Within RPBE, HCHO on clean CoSi$_{2}$(111) with a Si-Co-Si trilayer termination (associative (non-dissociative) adsorption at 0.91 nm⁻²) is found to have a closest bonding distance of adsorbate O to surface Si of 1.78 Å. Within r²SCAN+rVV10, BuOH adsorbed on dried amorphous SiO2, with strained, exposed Si and 1.4 free OH per nm² (coverage 0.69 per nm², intact) (remark: one small patch, and a learned potential made the glass; the surface is metastable, as it has a lower form) is found to have a closest bonding distance of adsorbate O to surface Si of 1.82 Å, a largest adsorption-induced change in C-O bond length of 0.061 Å and a largest adsorption-induced change in C-H bond length of -0.012 Å. SOCl2 adsorbed on bare NiSi(010), in the setting Pnma, whose b is the shortest axis (coverage 0.89 per nm², intact) was studied in rev-vdW-DF2 (remark: may include a relaxation of the slab itself; the thin slab distorts; the surface is metastable, as it has a lower form; at best metastable, as a reacted form is lower in r2SCAN+rVV10), where its closest bonding distance of adsorbate O to surface Si equals 1.75 Å.